Calculated properties

Task: estimate the r2SCAN+rVV10 result for KSnSb [P63mc].
Answer: calculated density 4.31 g/cm³, energy above the convex hull of competing phases -46 meV/atom and cohesive energy 2.82 eV per atom

Q: What does r2SCAN meta-GGA give for Be2Si2Ti [P-3m1, #164]?
A: The calculated density is 3.03 g/cm³, the cohesive energy is 4.45 eV per atom and the density of states at the Fermi level is 0.238 per eV per atom.

Q: What does DFT (PBE) give for GdPt9 [Cmmm, #65]?
A: The calculated density is 19.20 g/cm³, the energy above the convex hull of competing phases is 77 meV/atom, the cohesive energy is 5.69 eV per atom and the density of states at the Fermi level is 1.47 per eV per atom.

Task: estimate the r2SCAN+D4 result for TeClF5 [P21].
Answer: calculated density 3.45 g/cm³ and energy above the convex hull of competing phases 7 meV/atom

Q: What does r2SCAN meta-GGA give for YPd2Ge [Pnma]?
A: The calculated density is 8.53 g/cm³, the energy above the convex hull of competing phases is -27 meV/atom and the density of states at the Fermi level is 0.34 per eV per atom.

Task: estimate the DFT (PBE) result for B2IrOs4Ta2Ti [P4/mbm, #127].
Answer: calculated density 17.14 g/cm³, energy above the convex hull of competing phases 28 meV/atom, cohesive energy 8.02 eV per atom and density of states at the Fermi level 0.23 per eV per atom

Q: What does r2SCAN+U give for AgWF8 [P21/m]?
A: The calculated density is 4.56 g/cm³ and the energy above the convex hull of competing phases is 62 meV/atom.

Task: estimate the r2SCAN meta-GGA result for K4NbO4 [I-4, #82].
Answer: calculated density 2.18 g/cm³ and cohesive energy 4.39 eV per atom